First-principles data

* NaReO4 (I41/a): HSE06 hybrid DFT calculated minimum direct band gap 5.04 eV
* Mn4Rh3Au (I4/mmm): r2SCAN meta-GGA bulk modulus K 164 GPa